At the DFT-PBEsol level, LaCuO₃ in Ama2 shows a mh* (harmonic average over directions) of 2.816 m₀, a Voigt–Reuss–Hill shear modulus of 54.23 GPa, a VRH-averaged elastic modulus E of 142.2 GPa, a Poisson's ratio (Voigt–Reuss–Hill average) of 0.311 and a longitudinal wave velocity of the polycrystalline aggregate of 5.690 km s⁻¹.
At the GLLB-SC level, Sr₃PCl₃ in Pm3̄m shows a mh* (harmonic average over directions) of 0.580 m₀.
According to DFT-PBEsol, Cs₄AuIBrCl in P2/m (remark: doubtful) has a mh* (harmonic average over directions) of 1.543 m₀.
According to DFT (LDA), In₂S₂Se in I4₁md has a mh* (harmonic average over directions) of 0.590 m₀ and a highest Γ-point phonon frequency of the simulation cell of 348.2 1/cm.
According to DFT-r2SCAN, AuVO₃ in Cm has a mh* (harmonic average over directions) of 0.882 m₀, a Voigt–Reuss–Hill shear modulus of 20.70 GPa, a VRH-averaged elastic modulus E of 56.35 GPa, a Poisson's ratio (Voigt–Reuss–Hill average) of 0.361 and a longitudinal wave velocity of the polycrystalline aggregate of 3.916 km s⁻¹.
At the DFT-PBEsol level, Na₆OSe₂ in P3̄m1 shows a mh* (harmonic average over directions) of 0.601 m₀, a Voigt–Reuss–Hill shear modulus of 19.62 GPa, a VRH-averaged elastic modulus E of 48.49 GPa, a single-crystal elastic constant C11 of 55.38 GPa and a single-crystal elastic constant C12 of 15.45 GPa.
At the DFT-r2SCAN level, ordered LiGe₀.₅Si₀.₅S₂ in Fmm2 shows a mh* (harmonic average over directions) of 0.383 m₀.
At the DFT-PBEsol level, CaSc₂O₄ in Fd3̄m shows a mh* (harmonic average over directions) of 1.516 m₀, a Voigt–Reuss–Hill shear modulus of 50.77 GPa, a VRH-averaged elastic modulus E of 136.3 GPa, a single-crystal elastic constant C11 of 181.6 GPa and a single-crystal elastic constant C12 of 124.8 GPa.
According to optB86b-vdW, Cs₂Na₂PoTe in Imma has a mh* (harmonic average over directions) of 0.848 m₀.
According to DFT-HSE06, LiMgTeI in P3m1 (remark: doubtful) has a mh* (harmonic average over directions) of 0.481 m₀.
At the r2SCAN+D3(BJ)-ATM level, Ca₂CdSO₆ in R3̄ shows a mh* (harmonic average over directions) of 2.465 m₀.
According to DFT-PBEsol, BeCd₃Se₂Te₂ in C2 has a mh* (harmonic average over directions) of 0.211 m₀, a Voigt–Reuss–Hill shear modulus of 19.46 GPa, a VRH-averaged elastic modulus E of 51.78 GPa, a highest Γ-point phonon frequency of the simulation cell of 466.2 1/cm, an E_mix (ref. Be₂SeTe and Cd₂SeTe, both I4̄2d) of 15.89 meV atom⁻¹ and a Poisson's ratio (Voigt–Reuss–Hill average) of 0.330.
At the mBEEF level, CsAgCaTe₂ in I4̄m2 (remark: doubtful) shows a mh* (harmonic average over directions) of 1.054 m₀.
At the DFT-PBEsol level, Mg₂BeCd₃Te₆ in P3m1 shows a mh* (harmonic average over directions) of 0.277 m₀, a Voigt–Reuss–Hill shear modulus of 13.84 GPa, a VRH-averaged elastic modulus E of 37.34 GPa, a single-crystal elastic constant C11 of 59.91 GPa and a single-crystal elastic constant C12 of 30.59 GPa.
According to r2SCAN+rVV10, ordered In₀.₇₅Ga₀.₂₅Se₀.₅S₀.₅ in Cm has a mh* (harmonic average over directions) of 0.424 m₀.
At the DFT (LDA) level, Cs₂MgSiTe₄ in I4̄2m shows a mh* (harmonic average over directions) of 0.481 m₀.
At the vdW-DF-cx level, HfPd₂O₆ in P3̄1m shows a mh* (harmonic average over directions) of 1.409 m₀.
At the LAK level, Rb2Mg2PAs in P4mm shows a mh* (harmonic average over directions) of 0.750 m₀.
At the TASK level, Ba₂AgO₂F in R3̄m (remark: doubtful) shows a mh* (harmonic average over directions) of 4.119 m₀.
At the DFT-PBEsol level, Bi₂In₂SO₅ in P1 shows a mh* (harmonic average over directions) of 1.126 m₀, a Voigt–Reuss–Hill shear modulus of 29.97 GPa, a VRH-averaged elastic modulus E of 80.51 GPa, a highest Γ-point phonon frequency of the simulation cell of 542.5 1/cm, an E_mix (ref. BiInO₃ and BiInS₃, both R3̄) of 48.23 meV atom⁻¹ and a Poisson's ratio (Voigt–Reuss–Hill average) of 0.343.
At the DFT-PBEsol level, ordered NaGaSTe₀.₅Se₀.₅ in Pm shows a mh* (harmonic average over directions) of 0.616 m₀.
At the DFT-PBEsol level, Ga₆PAs₅ in P3m1 shows a mh* (harmonic average over directions) of 0.109 m₀, a Voigt–Reuss–Hill shear modulus of 44.27 GPa, a VRH-averaged elastic modulus E of 110.1 GPa, a single-crystal elastic constant C11 of 136.8 GPa and a single-crystal elastic constant C12 of 46.37 GPa.
At the r2SCAN+D3(BJ)-ATM level, SrLaAgSe₃ in Cmcm shows a mh* (harmonic average over directions) of 0.759 m₀.
According to TASK, Hg2Zn2Se3Te in P-4m2 has a mh* (harmonic average over directions) of 0.194 m₀.